Calculated properties

Formula	Symmetry	Case	Functional	Remark	Result	experiment
MoPtNiAl3	Amm2	-	LDA	-	DOS within ~0.2 eV of EF 0.665 states/eV per atom	-
AgNaClBr	R3m	-	PBE	without LO-TO splitting	highest optical phonon frequency at Γ 156 cm-1	-
In2PBi	R3m	-	PET-OMAD-S (machine-learned potential)	-	atomic volume 31.2 Å^3/atom	-
hcp Fe	P63/mmc	-	LDA	-	DOS within ~0.2 eV of EF 1.190 states/eV per atom; average Fermi velocity 3.803 10⁵ m/s	-
zinc-blende gallium(III) antimonide	-	-	PBE+D3	-	empirical Vickers hardness estimate 4.571 GPa; polycrystalline longitudinal sound velocity 4.056 km/s; isotropic aggregate VS 2.374 km/s; θD from the mean sound velocity 253.4 K	Knoop hardness = 450 kgf/mm², or 4.41 GPa (300 K), longitudinal speed of sound = 4.26 km/s (298 K), transverse speed of sound = 2.52 km/s, Debye temperature = 265 K (bulk value)
ZrTiN2	P-6m2	-	PBEsol	-	ΔHf -1.83 eV/atom	-
CuAu-ordered Ga0.5Al0.5As	P-4m2	-	PBE	without LO-TO splitting	highest optical phonon frequency at Γ 358 cm-1	-
Ti2Cl3I3	Amm2	+0.5% uniaxial strain along [100]	PBE+D3(BJ)	-	cell parameter a 5.947 Å; cell parameter along the b axis 11.59 Å; c-axis lattice parameter 6.877 Å; calculated density 4.083 g cm⁻³; average nearest-neighbor distance ⟨dNN⟩ 2.548 Å; shortest Ti–neighbor distance in the first coordination shell 2.418 Å	-